First-principles data

We ran r2SCAN+SOC on ordered Ta$_{0.5}$Nb$_{0.5}$N (No. 189) (remark: doubtful: it includes the strain energy of another functional's geometry) and found that its formation enthalpy is -1.3 eV/atom.
When TaWMo2 (P4/mmm) is calculated with r2SCAN+SOC (remark: doubtful: it includes the strain energy of another functional's geometry), the formation enthalpy is -0.1 eV/atom.
When AlInTe$_{2}$S (No. 8) is calculated with rVV10, the formation enthalpy is -0.5 eV/atom.
When TaVFe2P2 (Pmn21) is calculated with r2SCAN, the formation enthalpy is -0.7 eV/atom.
When GaCdAgTeSe$_{2}$ (No. 9) is calculated with PET-OMat-S (machine-learned potential), the formation enthalpy is -0.4 eV/atom.
We ran MACE-MPA-0 (machine-learned potential) on GeSb2Te4 (Pbam) (remark: doubtful: it includes the strain energy of another functional's geometry) and found that its formation enthalpy is -0.1 eV/atom. Experimentally, GeSb2Te4 (layered tetradymite-like, R-3m) has a formation enthalpy of -79.14 kJ/mol, or -0.1172 eV/atom (298 K, silver-saturated, extrapolated from 455-505 K, EMF of galvanic cells).
When SrS$_{6}$ (No. 15) is calculated with r2SCAN, the formation enthalpy is -0.6 eV/atom.
When WSi$_{3}$O$_{8}$ (No. 71) is calculated with PBEsol, the formation enthalpy is -2.4 eV/atom.
We ran PBEsol on Pb$_{2}$SrTe$_{2}$Se (No. 12) and found that its formation enthalpy is -0.9 eV/atom.
When NbMo$_{2}$TiC$_{4}$ (No. 12) is calculated with HSE06 (remark: doubtful: it includes the strain energy of another functional's geometry), the formation enthalpy is -0.4 eV/atom.
We ran PBEsol on Ga$_{3}$RhIr$_{2}$Mg$_{3}$ (No. 189) and found that its formation enthalpy is -0.5 eV/atom.
We ran WC on Rh$_{5}$LuLaB$_{4}$ (No. 42) (remark: doubtful: it includes the strain energy of another functional's geometry) and found that its formation enthalpy is -0.7 eV/atom.
We ran PBEsol on Ga$_{7}$BIn$_{4}$P$_{8}$As$_{4}$ (No. 42) and found that its formation enthalpy is -0.2 eV/atom.
When Bi$_{2}$SnHg (No. 166) is calculated with PBEsol, the formation enthalpy is 0.1 eV/atom.
When Zr$_{6}$N$_{2}$O (No. 58) is calculated with vdW-DF2 (remark: doubtful: it includes the strain energy of another functional's geometry), the formation enthalpy is -1.4 eV/atom.
When ordered Zr$_{0.5}$Ti$_{0.5}$B$_{2}$ (No. 191) is calculated with HSE06 (remark: doubtful: it includes the strain energy of another functional's geometry), the formation enthalpy is -1.1 eV/atom.
When IrB$_{2}$ (No. 59) is calculated with HSE06 (remark: doubtful: it includes the strain energy of another functional's geometry), the formation enthalpy is -0.1 eV/atom.
When Ti2Mo2Se7Te (Pm) is calculated with HSE06 (remark: doubtful: it includes the strain energy of another functional's geometry), the formation enthalpy is -0.8 eV/atom.
We ran TM on Au5Ag2 (C2/c) (remark: doubtful: it includes the strain energy of another functional's geometry) and found that its formation enthalpy is 0.0 eV/atom.
When Co$_{5}$Fe$_{4}$ (No. 139) is calculated with LDA (remark: doubtful: it includes the strain energy of another functional's geometry), the formation enthalpy is 0.1 eV/atom.
We ran LDA on MgCdSSe (Pm) (remark: doubtful: it includes the strain energy of another functional's geometry) and found that its formation enthalpy is -0.9 eV/atom.
When ordered MoOI$_{0.5}$Cl$_{3.5}$ (No. 1) is calculated with r2SCAN+rVV10, the formation enthalpy is -1.3 eV/atom.
When Ni$_{3}$Pt$_{2}$CoFe (No. 10) is calculated with HSE06 (remark: doubtful: it includes the strain energy of another functional's geometry), the formation enthalpy is -0.2 eV/atom.
When NiCoMoSi$_{3}$ (No. 6) is calculated with WC (remark: doubtful: it includes the strain energy of another functional's geometry), the formation enthalpy is -0.3 eV/atom.